Computed values

Crystal, Symmetry, Case, Theory, Remark, Surface energy [J/m²]
PdCu2(001) surface, I4/mmm, 8.9 Å thick layer, TM, doubtful: it includes the strain energy of another functional's geometry, 2.2
UAs, Fm-3m, "(001) surface, 17.1 Å film", PBEsol, -, 1.1
ordered Hg0.25Zn0.75Se(11-20) surface, P3m1, 6.1 Å thick layer, r²SCAN, -, 0.3
MgAu8Al2(100) surface, C2/m, 13.8 Å thick layer, r²SCAN, doubtful: it includes the strain energy of another functional's geometry, 0.9
CsMgTlCl6(11-20) surface, P312, 6.6 Å thick layer, HSE06, -, 0.1
RbLiSnCl6(11-20) surface, P312, 13.0 Å thick layer, r²SCAN+D3(BJ), -, 0.3
Li2Ba2PSb(11-20) surface, P-6m2, 9.4 Å thick layer, r²SCAN, -, 0.7
PtAu(110) surface, P4/nmm, 7.9 Å thick layer, r²SCAN, -, 1.6
Co2NiGa3, P4/mmm, "(110) surface, 7.9 Å film", r²SCAN+rVV10, doubtful: it includes the strain energy of another functional's geometry, 1.7
CaSn2, R-3m, "(11-20) surface, 11.1 Å film", HSE06, doubtful: it includes the strain energy of another functional's geometry, 0.8
AgAl8(110) surface, I4/mmm, 12.1 Å thick layer, HSE06, doubtful: it includes the strain energy of another functional's geometry, 1.0
gallium niobate(010) surface, Pnc2, 9.3 Å thick layer, PBEsol, -, 1.4
La6Ru2Zn(010) surface, C2/m, 10.5 Å thick layer, HSE06, doubtful: it includes the strain energy of another functional's geometry, 0.7
SrIrGaO6(11-20) surface, P312, 10.3 Å thick layer, LDA, doubtful: it includes the strain energy of another functional's geometry, 1.0
Ti5WGe2Si2, Cmmm, "(010) surface, 8.7 Å film", HSE06, doubtful: it includes the strain energy of another functional's geometry, 1.4
Fe7Co2, P-3m1, "(10-10) surface, 13.7 Å film", HSE03, doubtful: it includes the strain energy of another functional's geometry, 2.4
La2OS2, Cmc21, "(010) surface, 22.9 Å film", r²SCAN+D4, doubtful: it includes the strain energy of another functional's geometry, 1.0
La3Zn2Al(110) surface, P4/mmm, 13.0 Å thick layer, PET-OMat-S (machine-learned potential), -, 0.7
CsCO3(11-20) surface, R-3c, 5.9 Å thick layer, r²SCAN+D3(BJ), -, 0.2
Ti3Al7(110) surface, C2/m, 3.7 Å thick layer, r²SCAN+rVV10, doubtful: it includes the strain energy of another functional's geometry, 2.0
Y5Cu4Al(110) surface, P4/mmm, 9.7 Å thick layer, PBEsol, -, 1.2
titanium monotelluride(100) surface, Pnma, 10.1 Å thick layer, HISS+SOC, doubtful: it includes the strain energy of another functional's geometry, 1.5
V4Mo5(110) surface, I4/mmm, 6.5 Å thick layer, r²SCAN, -, 3.0
Co4Pd(11-20) surface, R-3m, 6.3 Å thick layer, PBEsol, -, 2.4
TiNiGe2, P4/nmm, "(100) surface, 7.4 Å film", LDA, doubtful: it includes the strain energy of another functional's geometry, 1.9
BeZn3Se4(100) surface, I-42m, 5.5 Å thick layer, r²SCAN, -, 1.2
CuBi3O6(110) surface, P2/m, 12.6 Å thick layer, PBEsol, -, 0.4
Ru, Fm-3m, "(110) surface, 12.0 Å film", SevenNet-l3i5 (machine-learned potential), -, 3.2
ordered ZnSe0.5Te0.5(110) surface, I-42d, 6.2 Å thick layer, PET-OMat-S (machine-learned potential), -, 0.3
La2PtAs(110) surface, Cmcm, 8.1 Å thick layer, SevenNet-l3i5 (machine-learned potential), -, 0.8
VMo, Pmmn, "(100) surface, 9.2 Å film", r²SCAN, -, 3.2
LiC2HO2(110) surface, P-1, 8.9 Å thick layer, CHGNet 0.3.0+D3(BJ) (machine-learned potential), -, 0.3